Computed values

Task: estimate the PBE result for Rb2PdH4 (P42/mnm).
Answer: net magnetic moment 0.00 μB per atom

Task: estimate the r2SCAN result for NbScBa2O6 (R-3m).
Answer: volume 14.1 Å³ per atom

Q: What does r2SCAN give for CuSeO4 (Cmcm)?
A: The calculated band gap is 0.68 eV.

Q: What does r2SCAN give for HfScKO4 (Pmma)?
A: The volume is 16.0 Å³ per atom.